Calculated properties

polar orthorhombic (Pca21) ZrO2 with Y on 6.25% of the cation sites and compensating vacancies on 1.56% of the O sites, (001) layer, -1% biaxial strain, one quasi-random Zr30Y2O63 structure, lowest polarization-inversion path found with no constraint on the path, 32 formula units by r2SCAN+rVV10 → volume per cation site (at the transition state) 33.79 Å³, calculated band gap (at the transition state) 4.14 eV
wurtzite AlN co-doped with Mg (8.33% of cation sites) and Si (8.33% of cation sites), (0001) epitaxial film, 0% biaxial strain, alloy modeled by one Al40Mg4Si4N48 SQS by r2SCAN+rVV10 → volume per cation site 20.86 Å³, c/a ratio 1.603, mean internal parameter u 0.3817, mean in-plane stress (positive if tensile) 0.0 GPa
GaN (wurtzite), Lu content 16.7% of cation sites, (0001) epitaxial film, -1% biaxial strain, alloy modeled by one Ga40Lu8N48 SQS by r2SCAN+rVV10 → volume per cation site 23.84 Å³, c/a ratio 1.630, mean internal parameter u 0.3777, mean in-plane stress (positive if tensile) -3.6 GPa
polar orthorhombic ZrO2 with Ti substituting for 25% of the cations, σ = 0, single SQS configuration, Zr24Ti8O64 by r2SCAN+rVV10 → volume per cation site 33.28 Å³, mean polar displacement of the anions from their fluorite sites 0.192 Å
calcium-doped ZrO2, antipolar orthorhombic phase (Pbca), 3.12% of cation sites doped, 1.56% of oxygen sites vacant as compensation, coherent with the (001) plane of the polar phase at 0% biaxial strain, in its own most stable orientation, one SQS supercell (Zr31CaO63) by r2SCAN+rVV10 → volume per cation site 34.00 Å³, mean in-plane stress (positive if tensile) 1.5 GPa
GaN (wurtzite), B content 8.33% of cation sites, (0001) epitaxial film, +2% biaxial strain, alloy modeled by one Ga44B4N48 SQS by r2SCAN+rVV10 → volume per cation site 22.19 Å³, c/a ratio 1.582, mean internal parameter u 0.3812, mean in-plane stress (positive if tensile) 8.7 GPa
scandium-doped ZrO2, antipolar orthorhombic phase (Pbca), 6.25% of cation sites doped, 1.56% of oxygen sites vacant as compensation, coherent with the (001) plane of the polar phase at +1% biaxial strain, in its own most stable orientation, one SQS supercell (Zr30Sc2O63) by r2SCAN+rVV10 → volume per cation site 33.94 Å³, mean in-plane stress (positive if tensile) 2.9 GPa
wurtzite GaN co-doped with Sr (8.33% of cation sites) and Zr (8.33% of cation sites), zero stress, one Ga40Sr4Zr4N48 SQS supercell, coherent switching path through the planar layered-hexagonal structure by r2SCAN+rVV10 → volume per cation site (at the transition state) 24.04 Å³, c/a ratio (at the transition state) 1.390, calculated band gap (at the transition state) 1.46 eV
lanthanum-doped Hf0.5Zr0.5O2, antipolar orthorhombic phase (Pbca), 6.25% of cation sites doped, 1.56% of oxygen sites vacant as compensation, coherent with the (111) plane of the polar phase at 0% biaxial strain, in its own most stable orientation, one SQS supercell (Hf15Zr15La2O63) by r2SCAN+rVV10 → volume per cation site 33.92 Å³, mean in-plane stress (positive if tensile) 0.0 GPa
polar orthorhombic Hf0.5Zr0.5O2 with Ge substituting for 6.25% of the cations, (111) epitaxial film, -2% biaxial strain, alloy modeled by one Hf15Zr15Ge2O64 SQS by r2SCAN+rVV10 → volume per cation site 32.69 Å³, mean polar displacement of the anions from their fluorite sites 0.252 Å, mean in-plane stress (positive if tensile) -8.3 GPa
AlN (wurtzite), Gd content 33.3% of cation sites, (0001) epitaxial film, -3% biaxial strain, alloy modeled by one Al32Gd16N48 SQS by r2SCAN+rVV10 → volume per cation site 24.64 Å³, c/a ratio 1.659, mean internal parameter u 0.3764, mean in-plane stress (positive if tensile) -7.8 GPa
cation–anion codoped Pca2₁ Hf0.5Zr0.5O2 (V on 6.25% of cation sites, N on 3.12% of anion sites), zero external stress, single Hf15Zr15V2O62N2 SQS cell, concerted ferroelectric switching via tetragonal geometry by r2SCAN+rVV10 → volume per cation site (at the transition state) 33.64 Å³, calculated band gap (at the transition state) 2.39 eV